Within r²SCAN+U, Sr<sub>2</sub>MnTiO<sub>6</sub> (space group Fm-3m, no. 225) is found to have a weighted surface energy γ̄ (Wulff shape) of 1.37 J/m^2, a flatness of the Wulff polyhedron of 1, a Wulff shape elongation of 1, a sphericity Ψ of the equilibrium particle shape of 0.97 and a formation energy at a particle size of 5 nm of -2.890 eV/atom.
Ag6SiO4(SO4) (space group I41/amd) was studied in r²SCANh, where its E<sub>f</sub> equals -1.09 eV/atom.